Calculated properties

According to HSE06 + spin-orbit coupling, a HgMgS (6.25% Hg)/Hg0.0625Zn0.9375S0.375Se0.4375Te0.1875 heterostructure, strained to Zn0.375Cd0.625S (001) has a CBO (Hg0.0625Zn0.9375S0.375Se0.4375Te0.1875 − Hg0.0625Mg0.9375S) of -0.268 eV, a VBO (Hg0.0625Mg0.9375S − Hg0.0625Zn0.9375S0.375Se0.4375Te0.1875) of -1.56 eV, a theoretical Eg(Hg0.0625Mg0.9375S) of 3.80 eV and a theoretical Eg(Hg0.0625Zn0.9375S0.375Se0.4375Te0.1875) of 1.97 eV. According to HSE06 + spin-orbit coupling, an InGaAs (25% In)/In0.125Al0.1875Ga0.6875As heterostructure, strained to GaAs (001) has a CBO (In0.125Al0.1875Ga0.6875As − In0.25Ga0.75As) of 0.279 eV, a VBO (In0.25Ga0.75As − In0.125Al0.1875Ga0.6875As) of 0.155 eV, a theoretical Eg(In0.25Ga0.75As) of 0.950 eV and a theoretical Eg(In0.125Al0.1875Ga0.6875As) of 1.38 eV. At the HSE06 + spin-orbit coupling level, a Si/SiGe (6.25% Ge) heterostructure, strained to Si (110) shows a CBO (Si0.9375Ge0.0625 − Si) of 0.0144 eV, a VBO (Si − Si0.9375Ge0.0625) of -0.0694 eV, a theoretical Eg(Si) of 1.12 eV and a theoretical Eg(Si0.9375Ge0.0625) of 1.07 eV. According to HSE06 + spin-orbit coupling, a GaAsSb (68.75% Sb)/AlGaSb (81.25% Al) heterostructure, strained to GaSb (001) has a CBO (Al0.8125Ga0.1875Sb − GaAs0.3125Sb0.6875) of 0.765 eV, a VBO (GaAs0.3125Sb0.6875 − Al0.8125Ga0.1875Sb) of 0.306 eV, a theoretical Eg(GaAs0.3125Sb0.6875) of 0.300 eV and a theoretical Eg(Al0.8125Ga0.1875Sb) of 1.37 eV. At the HSE06 + spin-orbit coupling level, Zn0.1875Cd0.8125Se/CdSe on Zn0.125Cd0.875Se(001) shows a CBO (CdSe − Zn0.1875Cd0.8125Se) of -0.0814 eV, a VBO (Zn0.1875Cd0.8125Se − CdSe) of -0.0224 eV, a theoretical Eg(Zn0.1875Cd0.8125Se) of 1.48 eV and a theoretical Eg(CdSe) of 1.37 eV. According to HSE06 + spin-orbit coupling, an AlAs/GaAsSb (12.5% Sb) heterostructure, strained to GaAs0.75Sb0.25 (001) has a CBO (GaAs0.875Sb0.125 − AlAs) of -0.260 eV, a VBO (AlAs − GaAs0.875Sb0.125) of -0.700 eV, a theoretical Eg(AlAs) of 1.83 eV and a theoretical Eg(GaAs0.875Sb0.125) of 0.873 eV. According to HSE06 + spin-orbit coupling, GaAs/In0.25Al0.3125Ga0.4375As0.375P0.625 on GaAs(001) has a CBO (In0.25Al0.3125Ga0.4375As0.375P0.625 − GaAs) of 0.288 eV, a VBO (GaAs − In0.25Al0.3125Ga0.4375As0.375P0.625) of 0.409 eV, a theoretical Eg(GaAs) of 1.30 eV and a theoretical Eg(In0.25Al0.3125Ga0.4375As0.375P0.625) of 2.00 eV. According to HSE06 + spin-orbit coupling, a GaPSb (31.25% Sb)/InGaAs (31.25% In) heterostructure, strained to In0.3125Ga0.6875As (001) has a CBO (In0.3125Ga0.6875As − GaP0.6875Sb0.3125) of -0.559 eV, a VBO (GaP0.6875Sb0.3125 − In0.3125Ga0.6875As) of 0.192 eV, a theoretical Eg(GaP0.6875Sb0.3125) of 1.16 eV and a theoretical Eg(In0.3125Ga0.6875As) of 0.793 eV. At the HSE06 + spin-orbit coupling level, an Al0.75Ga0.25As0.3125P0.6875/InAlP (25% In) heterostructure, strained to GaP (110) shows a CBO (In0.25Al0.75P − Al0.75Ga0.25As0.3125P0.6875) of -0.131 eV, a VBO (Al0.75Ga0.25As0.3125P0.6875 − In0.25Al0.75P) of 0.102 eV, a theoretical Eg(Al0.75Ga0.25As0.3125P0.6875) of 1.87 eV and a theoretical Eg(In0.25Al0.75P) of 1.84 eV. At the HSE06 + spin-orbit coupling level, a Si/SiGe (40.625% Ge) heterostructure, strained to Si0.59375Ge0.40625 (001) shows a CBO (Si0.59375Ge0.40625 − Si) of 0.345 eV, a VBO (Si − Si0.59375Ge0.40625) of -0.221 eV, a theoretical Eg(Si) of 0.854 eV and a theoretical Eg(Si0.59375Ge0.40625) of 0.978 eV. According to a dielectric-dependent hybrid + spin-orbit coupling, a BaSnO3/LaScO3 heterostructure, strained to BaSn0.5Ge0.5O3 (001) (remark: this method failed a lab check: barrier for electrons) has a CBO (LaScO3 − BaSnO3) of 3.19 eV. At the HSE06 + spin-orbit coupling level, a Ge/Si0.4375Ge0.4375Sn0.125 heterostructure, strained to Ge (001) shows a CBO (Si0.4375Ge0.4375Sn0.125 − Ge) of -0.0895 eV, a VBO (Ge − Si0.4375Ge0.4375Sn0.125) of 0.144 eV, a theoretical Eg(Ge) of 0.716 eV and a theoretical Eg(Si0.4375Ge0.4375Sn0.125) of 0.770 eV. At the HSE06 + spin-orbit coupling level, a SiGe (84.375% Ge)/SiGe (96.875% Ge) heterostructure, strained to Si0.3125Ge0.6875 (001) shows a CBO (Si0.03125Ge0.96875 − Si0.15625Ge0.84375) of -0.0214 eV, a VBO (Si0.15625Ge0.84375 − Si0.03125Ge0.96875) of -0.129 eV, a theoretical Eg(Si0.15625Ge0.84375) of 0.884 eV and a theoretical Eg(Si0.03125Ge0.96875) of 0.734 eV. According to HSE06 + spin-orbit coupling, a SiGe (96.875% Ge)/SiSn (12.5% Sn) heterostructure, strained to Si0.5Ge0.5 (001) has a CBO (Si0.875Sn0.125 − Si0.03125Ge0.96875) of -0.399 eV, a VBO (Si0.03125Ge0.96875 − Si0.875Sn0.125) of 0.523 eV, a theoretical Eg(Si0.03125Ge0.96875) of 0.719 eV and a theoretical Eg(Si0.875Sn0.125) of 0.844 eV. At the HSE06 + spin-orbit coupling level, a CdMgSe (31.25% Cd)/Hg0.5625Zn0.25Mg0.1875S heterostructure, strained to MgS0.3125Se0.6875 (001) shows a CBO (Hg0.5625Zn0.25Mg0.1875S − Cd0.3125Mg0.6875Se) of -1.02 eV, a VBO (Cd0.3125Mg0.6875Se − Hg0.5625Zn0.25Mg0.1875S) of -0.187 eV, a theoretical Eg(Cd0.3125Mg0.6875Se) of 2.69 eV and a theoretical Eg(Hg0.5625Zn0.25Mg0.1875S) of 1.48 eV. According to HSE06 + spin-orbit coupling, a ZnCdTe (12.5% Zn)/CdMgTe (12.5% Cd) heterostructure, strained to Zn0.25Cd0.75Te (001) has a CBO (Cd0.125Mg0.875Te − Zn0.125Cd0.875Te) of 0.773 eV, a VBO (Zn0.125Cd0.875Te − Cd0.125Mg0.875Te) of 0.635 eV, a theoretical Eg(Zn0.125Cd0.875Te) of 1.30 eV and a theoretical Eg(Cd0.125Mg0.875Te) of 2.71 eV.